{"compound": "tetragonal AuCl (gold chloride)", "space_group": "No. 141", "method": "r2SCAN+rVV10", "shear modulus of elasticity [GPa]": 4.1, "Young's modulus E [GPa]": 11.6, "Poisson ratio (ν)": 0.42, "crystal density [g/cm3]": 7.95, "inverse volume compressibility [GPa]": 22.6, "universal anisotropic index": 3.0, "observed": "density = 7.6 g/cm³"}
{"compound": "orthorhombic Ba2AlCrTe5 (barium aluminum chromium telluride)", "space_group": "No. 36", "method": "r2SCAN+rVV10", "shear modulus of elasticity [GPa]": 17.4, "Young's modulus E [GPa]": 44.5, "Poisson ratio (ν)": 0.28, "crystal density [g/cm3]": 5.48, "inverse volume compressibility [GPa]": 32.7, "universal anisotropic index": 0.96}
{"compound": "tetragonal Sc4HfIn5 intermetallic", "space_group": "No. 123", "method": "r²SCAN", "shear modulus of elasticity [GPa]": 47.3, "Young's modulus E [GPa]": 118, "Poisson ratio (ν)": 0.25, "crystal density [g/cm3]": 7.03, "inverse volume compressibility [GPa]": 78.6, "universal anisotropic index": 0.45}
{"compound": "CaMn2(P2O7)2", "space_group": "P1", "method": "r2SCAN+U", "shear modulus of elasticity [GPa]": 24.6, "Young's modulus E [GPa]": 63.3, "Poisson ratio (ν)": 0.29, "crystal density [g/cm3]": 2.75, "inverse volume compressibility [GPa]": 45.9, "universal anisotropic index": 1.6}
{"compound": "type-I clathrate Ba4Si23", "method": "r²SCAN", "shear modulus of elasticity [GPa]": 43.4, "Young's modulus E [GPa]": 111, "Poisson ratio (ν)": 0.27, "crystal density [g/cm3]": 3.58, "inverse volume compressibility [GPa]": 81.2, "universal anisotropic index": 0.06, "observed": "bulk modulus = 67 GPa (Type I clathrate, finite strain F-f fit, ethanol-methanol pressure medium, high-pressure neutron diffraction)"}
{"compound": "Ti8NiAu3", "space_group": "P4/mmm", "method": "r²SCAN", "shear modulus of elasticity [GPa]": 59.4, "Young's modulus E [GPa]": 157, "Poisson ratio (ν)": 0.32, "crystal density [g/cm3]": 8.74, "inverse volume compressibility [GPa]": 147, "universal anisotropic index": 1.4}
{"compound": "hexagonal TiNbInC (titanium niobium indium carbide)", "space_group": "No. 187", "method": "r²SCAN", "shear modulus of elasticity [GPa]": 102, "Young's modulus E [GPa]": 251, "Poisson ratio (ν)": 0.23, "crystal density [g/cm3]": 7.26, "inverse volume compressibility [GPa]": 157, "universal anisotropic index": 0.01}
{"compound": "tetragonal BaFeCoP2 (barium iron cobalt phosphide)", "space_group": "No. 119", "method": "r²SCAN", "shear modulus of elasticity [GPa]": 51.4, "Young's modulus E [GPa]": 123, "Poisson ratio (ν)": 0.20, "crystal density [g/cm3]": 5.68, "inverse volume compressibility [GPa]": 67.8, "universal anisotropic index": 0.31}
{"compound": "orthorhombic TaCuSi (tantalum copper silicide)", "space_group": "No. 62", "method": "r²SCAN", "shear modulus of elasticity [GPa]": 108, "Young's modulus E [GPa]": 276, "Poisson ratio (ν)": 0.28, "crystal density [g/cm3]": 11, "inverse volume compressibility [GPa]": 207, "universal anisotropic index": 0.21}
{"compound": "tetragonal InGe2NbO8", "space_group": "No. 119", "method": "r²SCAN", "shear modulus of elasticity [GPa]": 83.4, "Young's modulus E [GPa]": 222, "Poisson ratio (ν)": 0.33, "crystal density [g/cm3]": 5.82, "inverse volume compressibility [GPa]": 212, "universal anisotropic index": 1.0}
{"compound": "Zn2TeS", "space_group": "P-4m2", "method": "r²SCAN", "shear modulus of elasticity [GPa]": 29.2, "Young's modulus E [GPa]": 75.5, "Poisson ratio (ν)": 0.29, "crystal density [g/cm3]": 5.06, "inverse volume compressibility [GPa]": 61.1, "universal anisotropic index": 0.69}
{"compound": "monoclinic CaMnF5 (calcium manganese fluoride)", "space_group": "No. 15", "method": "r2SCAN+U", "shear modulus of elasticity [GPa]": 25.8, "Young's modulus E [GPa]": 69.3, "Poisson ratio (ν)": 0.34, "crystal density [g/cm3]": 3.11, "inverse volume compressibility [GPa]": 73.4, "universal anisotropic index": 5.8}
{"compound": "orthorhombic Mg2CdTeSe2", "space_group": "No. 36", "method": "r2SCAN+rVV10", "shear modulus of elasticity [GPa]": 14.9, "Young's modulus E [GPa]": 40.4, "Poisson ratio (ν)": 0.36, "crystal density [g/cm3]": 4.28, "inverse volume compressibility [GPa]": 47.3, "universal anisotropic index": 0.20}
{"compound": "orthorhombic Zr3RhPt2In2Al", "space_group": "No. 38", "method": "r²SCAN", "shear modulus of elasticity [GPa]": 61.5, "Young's modulus E [GPa]": 162, "Poisson ratio (ν)": 0.32, "crystal density [g/cm3]": 10.1, "inverse volume compressibility [GPa]": 146, "universal anisotropic index": 0.80}
{"compound": "monoclinic KAuBr4 (potassium gold bromide)", "space_group": "No. 14", "method": "r2SCAN+rVV10", "shear modulus of elasticity [GPa]": 6.0, "Young's modulus E [GPa]": 16.0, "Poisson ratio (ν)": 0.33, "crystal density [g/cm3]": 4.92, "inverse volume compressibility [GPa]": 15.4, "universal anisotropic index": 1.0, "observed": "density = 4.84 g/cm³ (pycnometry)"}
{"compound": "CaAgBiTe3", "space_group": "P21/m", "method": "r2SCAN+rVV10", "shear modulus of elasticity [GPa]": 13.7, "Young's modulus E [GPa]": 36.7, "Poisson ratio (ν)": 0.34, "crystal density [g/cm3]": 6.67, "inverse volume compressibility [GPa]": 37.8, "universal anisotropic index": 3.4}